HSE06 predicts that Os2PO5 [I41/amd] (remark: doubtful: it includes the strain energy of another functional's geometry) has a formation enthalpy of -1.07 eV per atom. MACE-MPA-0 (machine-learned potential) gives NiAlGe [F-43m] a formation enthalpy of -0.42 eV per atom. PBEsol predicts that YbPt5 [Cm] (+1% biaxial strain in the (001) plane) has a cell parameter a of 9.123 Å, a unit cell dimension b of 5.304 Å, a c lattice constant of 5.197 Å, a calculated density of 18.64 g/cm^3, an avg. NN distance rNN of 2.707 Å and a minimum first-shell coordination distance d_min of Pt of 2.607 Å. PBEsol gives trigonal Nb3WTi2C6 [P-3m1, trigonal] a cell volume per atom of 10.5 Å³/atom.